With G0W0@ωB97X-D3(BJ)//ωB97X-D3(BJ), we obtain for gaseous CHFCl (name: chlorofluoromethyl radical) (remark: not checked against measurements) an ionization energy of occupied level 1, counted from the highest, degenerate levels grouped of 9.4 eV, an ionization energy of occupied level 2, counted from the highest, degenerate levels grouped of 12.7 eV, an ionization energy of occupied level 3, counted from the highest, degenerate levels grouped of 12.9 eV, an ionization energy of occupied level 4, counted from the highest, degenerate levels grouped of 13.6 eV, an ionization energy of occupied level 5, counted from the highest, degenerate levels grouped of 14.6 eV and an ionization energy of occupied level 6, counted from the highest, degenerate levels grouped of 16.6 eV.

Calculations on a defect pair of Hf-site Y and Zr-site Al (Y_Hf–Al_Zr) in ordered Hf0.5Zr0.5O2 [Pc, No. 7] (polar orthorhombic, layer-by-layer Hf/Zr ordering on (001), defect charge -1, total spin 1/2, defect point group ≈ C1) with r2SCAN on HSE06 geometries (remark: this charge is never the stable one) yield a total spin population on the Al atoms of -0.01 electrons, a total spin population on the Hf atoms of -0.01 electrons, a total spin population on the O atoms of 1.03 electrons, a total spin population on the Y atoms of 0.00 electrons and a total spin population on the Zr atoms of -0.01 electrons.

Calculations on an O atom (of a hydroxyl; neighbours Zn at 2.06 Å (which has 4 O), In at 2.23 Å (5 O), In at 2.42 Å (6 O); H at 0.978 Å; 0.98 Å from the defect) at interstitial H (charge +1; as a hydroxyl; nearest metals Zn at 2.5 Å, In at 2.7 Å, In at 2.8 Å, In at 3.2 Å and In at 3.2 Å) in amorphous multicomponent oxide with In, Ga and Zn cations in a mole ratio of 2:1:1 (spectral broadening 1 eV, measured ZnO peak used as the energy calibration standard) with r2SCAN with a full core hole (remark: such values missed their lab check; a learned potential made the glass) yield an E_onset (O K-edge, σ = 0.25 Mb) of 533.24 eV, an O K-edge XAS centroid (528–548 eV) of 539.13 eV, an energy of the 1st of 2 peaks in the oxygen K-edge X-ray absorption spectrum of 536.7 eV and an O K-edge absorption peak energy (2nd of 2 peaks) of 544.7 eV.

Calculations on an O atom (bonded to 1 In and 3 Zn; 3.51 Å from the defect) at an O vacancy holding two H (charge +2; as one H on metal and a hydroxyl; the missing O was bonded to 2 In and 2 Zn; nearest metals Zn at 1.9 Å, Zn at 1.9 Å, In at 2.6 Å, In at 2.9 Å and Zn at 3.3 Å) in non-crystalline In-Zn oxide of metal composition In:Zn = 1:5 with HSE06 on r2SCAN geometries (remark: such values missed their lab check; a learned potential made the glass; the sign means little, as η is near 1) yield a ¹⁷O quadrupole coupling constant (C_Q) of -2.49 MHz.

With r2SCAN, we obtain for interstitial Sc (Sc_i) in cubic tungsten nitride (WN) [Pm-3m, No. 221] a Bader charge on Sc of 1.73 e, a Sc site moment, m(Sc) of 0 Bohr magnetons, a V_rel of 9.5 Å³ and a d_min(Sc-N) of 2.10 Å.

Calculations on the band of the O-H stretch of weakly hydrogen-bonded OH bonded to Ru and Si (one mode per cell) at the reacting site after the step O-Ru(EtCp)* + N2H4 → O-Ru(NHNH2)* + EtCpH (earlier: Ru(EtCp)(dmpd) binds at O-H and loses dmpd as Hdmpd; dmpd = 2,4-dimethylpentadienyl) on α-cristobalite SiO2(101) with a single-silanol density of 4.9 nm⁻² (1.6 nm² supercell) with rev-vdW-DF2 (remark: not checked against measurements; the product may have lower forms) yield an out-of-plane IR intensity per cell of 1.0 km/mol.

Calculations on Ru(tmm)(CO)3 adsorbed on Al-terminated RuAl(100) precovered with 1.9 tmm per nm² (1.61 nm² cell, tmm: trimethylenemethane) with r2SCAN+rVV10//rev-vdW-DF2 (remark: the same calculation in rev-vdW-DF2 missed its lab check on clean surfaces) yield an E_ads (negative if bound) of -1.67 eV.

With r2SCAN on r2SCAN+rVV10 geometries, we obtain for a C atom (in a molecule with no bond to the surface; bonded to 2 H and 2 C) of intact adsorbed EtCOOH on α-Al2O3 (0001) (hydroxylated, bridging OH: 15.3 nm⁻²) (areal coverage of 0.73 per square nanometer) a C Bader charge (ground state) of 0.03 e, a final-state partial charge on C from Bader analysis, including the charge of the core hole of -1.07 e and a change in adsorbate Bader electron population from the ground state to the core-hole state (overestimates electron transfer) of 0.07.

Calculations on Ti-site Sb (Sb_Ti) in cubic titanium nitride (TiN) [Fm-3m, No. 225] (rich limits from the elemental reference phases or the onset of spontaneous vacancy formation, neglecting secondary compound phases) with optB86b-vdW on r2SCAN geometries (remark: not checked against measurements) yield a solution energy of Sb under Ti-rich conditions, relative to bulk Sb of 7.22 eV and a solution energy of Sb under N-rich conditions, relative to bulk Sb of 4.70 eV.

Calculations on the transition state of the gas-phase protolysis Ti(N(CH3)2)3Cp + N2H4 → Ti(N(CH3)2)3(NH2NH) + CpH (reaction path with 2S+1 = 1) with ωB97X-D3(BJ) yield a H-C distance (forming bond) of 1.41 Å and a Mayer bond index for the forming H-C bond of 0.55.

Calculations on gaseous AlMe(OAc) (name: (acetato)(methyl)aluminium) with binary-encounter-Bethe (BEB) theory on G0W0 levels//ωB97X-D3(BJ) (remark: this method missed its lab check) yield a total electron ionization (EI) cross-section maximum of 13.9 Å².

With rev-vdW-DF2//r2SCAN+rVV10, we obtain for the removal of one surface atom as ZrF4(g) on restructured clean m-ZrO2(001) after substituting 2 F for each of 11.2 O atoms per nm² (surface unit cell of 1.07 nm²) (remark: not checked against measurements; a rebuilt layer, which a real surface needn't reach; an upper bound) a lowest removal energy found among the sites, with any ligands supplied by the surface of 5.02 eV.

With r2SCAN on r2SCAN+rVV10 geometries, we obtain for intact adsorbed SiH3(NiPr2) on pristine AlN (10-10) facet (areal coverage of 1.08 per square nanometer) (remark: at best metastable, as a reacted form is lower) a ΔE_vac relative to the adsorbate-free surface of -1.39 eV.

Calculations on the Ge–H bond of Ge(GeH3)3–H, a germanium cluster model, cleaved by HF2⁻ with NH4⁺ in water (3 more waters included explicitly, 1 mol dm⁻³ etchant with its components already associated, proceeds directly with no adduct) with ωB97M-V/SMD//B3LYP-D4 (remark: this method missed its lab check; the change with temperature is unreliable; ωB97M-V's barriers for Ge and SiGe are far above those from measured etch rates) yield a Gibbs energy of activation at 80 °C taken as the largest increase from the reactants or any preceding minimum of 142.2 kJ/mol and a lg(k/s⁻¹) per bond from Eyring theory at 80 °C and c(preassociated etchant) = 1 mol/L of -8.2.

With r2SCAN, we obtain for a defect pair of O-site N and La-site Al (N_O–Al_La) in A-type La2O3 (charge +4, at a 4-fold site of O, C1 symmetry, local vibrational mode: the 5th highest of 6) a fraction of the mode's kinetic energy on an O atom 1.77 Å from the defect's Al (larger fraction of 2 such atoms) of 0.35, a mode kinetic energy fraction on O at 1.77 Å from the defect Al atom (lower value of 2 such neighbors) of 0.31, a fraction of the mode's kinetic energy on one O atom 1.75 Å from the defect Al atom of 0.15, a fraction of the mode's kinetic energy localized on the defect's Al atom of 0.13 and a fraction of the mode's kinetic energy on one O atom 1.37 Å from the defect N atom of 0.02.

Calculations on Nb on Zn's site in MgZnO2 [Pmc21] (an ordered alloy) with DD-RSH-CAM (remark: a further charge may be stable) yield a max. stable charge state q of 3 e and a lowest thermodynamically stable charge state of 0.00 e.

Calculations on the gas-phase dissociative electron attachment e⁻ + MnCpF → MnCp⁻ + F with CCSD(T)//ωB97X-D3(BJ) (remark: not checked against measurements) yield a 0 K thermochemical limit for the reaction of 4.84 eV.

With HSE06+D3(BJ), we obtain for O_i near the a-HfO2/1L-WS2 interface (0.1 Å into the monolayer WS2 from interface 1, bonded to 1 S at charge 0, bonded to 1 H + 1 Hf at charge -2) (remark: one site in one model; a metastable level; this method missed its lab check; includes rebonding) an optical charge transition level from -1 to 0 with respect to the VBM of single-layer WS2, positive upward of 1.50 eV, an E(q = 0, geometry of q = -1) − E(q = 0, relaxed geometry) of 0.46 eV and a configuration-coordinate difference ΔQ between the 0 and -1 charge states of 3.6 amu^½ Å.

Calculations on an ordered monolayer of the silanetriol C8H20O3Si (O-H* + R-Si(OH)3 → O-Si(OH)2R* + H2O, R = octyl) on Si(111), with one OH on each top Si atom (packing density 3.13 molecules/nm², 2 per supercell) with rev-vdW-DF2 (remark: this kind of calculation missed its lab check; the silanes aren't cross-linked) yield a height of the monolayer's topmost atom above that of the uncoated surface, excluding hydrogen atoms of 7.8 Å.

Calculations on H3PO4-assisted hydrolysis of the Si-H bond in SiH(GeH3)2-H, a SiGe cluster model, in water (1 M etchant, +3 explicit H2O, direct reaction, no adduct formed) with B3LYP-D4/C-PCM (remark: this method missed its lab check) yield a Gibbs free energy increase at 25 °C between the two points that define the ωB97M-V barrier of 138.1 kJ/mol.

With rev-vdW-DF2, we obtain for an ordered monolayer of the carboxylic acid C13H23F3O2 (R-COOH → RCOO* + ½ H2, R = 12,12,12-trifluorododecyl) on bare (110)-oriented tantalum surface (packing density 4.35 molecules/nm², 1 per supercell) (remark: not checked against measurements; a carboxylate has bent over, and binds through its carbon too) an average reaction energy per adsorbate (uncoated surface and gas as reference, negative = favourable) of -4.30 eV and a ΔE_rxn per unit area (vs uncoated surface + gas, negative if exothermic) of -18.7 eV/nm².

Calculations on I trapped at a vacancy of Ti in TiSi [Pnma] (I next to 6 Si and 4 Ti, host Si displaced off the lattice sites, including the vacancy's formation, I taken from I2 gas, removed Ti referred to the pure element) with RPBE on rescaled r2SCAN geometries (remark: not checked against measurements) yield a dissolution energy neglecting zero-point vibrations of 6.06 eV and a solution energy including r2SCAN zero-point energy of 6.09 eV.

Calculations on the band of the Sn-Cl stretch of Cl bonded to Sn (one mode per cell) at the reacting site after the step HfCl4 → HfCl3* + Cl* on bare SnO2(110) in the rutile structure (1.3 nm² supercell) with r2SCAN+rVV10 (remark: such values missed their lab check in r2SCAN+rVV10; the product may have lower forms; less sure, as it couples to atoms that were held) yield a harmonic frequency of 353 cm⁻¹.

With r2SCAN on HSE06 geometries, we obtain for S on O's site next to S on O's site in wurtzite ZnO [P63mc] (charge +1, spin 1/2, about Cs symmetry, nucleus: O with 4 Zn at 1.93 to 1.99 Å, 3.36 Å from the atom with the most spin, mean of 2 alike) (remark: this charge is never the stable one) a ¹⁷O nuclear quadrupole coupling e²Qq/h of -0.57 MHz and a net unpaired spin inside the atomic Voronoi polyhedron of 0.044 electrons.